formula; system; functional; remark; result
Si(110), with one H on each top Si atom; "etch step (*Si)(*SiH)SiF2 + HF(g) + NH3(g) → (*SiH)SiF3 + *SiH + NH3(g) (HF breaking the Si-Si back bond, with NH3 as the proton's relay; once the site has reacted with 1 HF), 1.25 nm² cell"; rev-vdW-DF2//r²SCAN+rVV10; r2SCAN+rVV10 missed its lab check on barriers; "activation barrier (from an intermediate) 0.20 eV; transition state energy ETS referenced to the free reactants -0.86 eV; transition-state energy relative to the adsorbed products 1.21 eV; ΔE_overall (maximum of later-state minus earlier-state energy, incl. desorption) 0.25 eV"
amorphous SiO2 film surface with an areal OH density of 4.1/nm²; reaction O-H* + RuCp2 → O-Ru(C5H5)* + CpH (RuCp2 = bis(cyclopentadienyl)ruthenium), supercell area of 1.45 nm²; optB88-vdW//r²SCAN+rVV10; "r2SCAN+rVV10 missed its lab check on barriers; one patch of a glass that a learned potential made; the adsorbed and transition states count from slightly different forms of the surface; the reference surface relaxed to a lower form; the slab has a lower form"; barrier height measured from the adsorbed state 1.41 eV